DFT results

Rb₂LiCrI₆ (P3̄m1, No. 164), -1.5% biaxial strain parallel to (0001)
functional: PBEsol
magnetic moment: 0.30 μB per atom

ScHf₂Fe₉ (R3̄m, No. 166), ε_[0001] = -3%, uniaxial
functional: vdW-DF2
magnetic moment: 0.90 μB per atom

MnF₃ (Pm3̄m, No. 221), collinear AFM, moments changing sign from one (001) plane to the next
functional: vdW-DF-cx
magnetic moment: 0.00 μB per atom

Co₃Cu₃Al₂ (Amm2, No. 38)
functional: PBEsol
magnetic moment: 0.28 μB per atom

Mo₂TaVSe₈ (Pmm2, No. 25)
functional: HSE12s
magnetic moment: 0.14 μB per atom

Fe₆AlSn (P4/mmm, No. 123)
functional: OFR2
magnetic moment: 1.59 μB per atom

Ti₃Fe₈Al (P3m1, No. 156)
functional: r2SCAN
remark: doubtful
magnetic moment: 1.17 μB per atom

K₃MnO₄ (I4̄2m, No. 121)
functional: DD-RSH-CAM
magnetic moment: 0.25 μB per atom

RhMnSe₄ (C2/m, No. 12)
functional: LDA
magnetic moment: 0.45 μB per atom

Sb₂RuFeO₆ (Cm, No. 8)
functional: PBEsol
magnetic moment: 0.45 μB per atom

ZrV₂Se₄Te₂ (P3m1, No. 156), magnetic ordering: ferromagnetic
functional: rev-vdW-DF2
magnetic moment: 0.24 μB per atom

MnTiSb₂ (P3̄m1, No. 164), spin-parallel state
functional: MS-B86bl
magnetic moment: 1.06 μB per atom